Simulation summary

Crystal; Space group; System; Method; Result
ordered CuIn0.5Al0.5SeS; #1; -; HISS; "polycrystalline P-wave velocity 4.839 km/s; polycrystalline shear wave velocity 2.530 km/s; Debye temperature (elastic) 303.5 K"
Ge3STe5; #156; using the Zr3STe5 cell parameters; vdW-DF3-opt2; electronic DOS in a window of about ±0.2 eV centered on the Fermi energy 0.698 states/eV per atom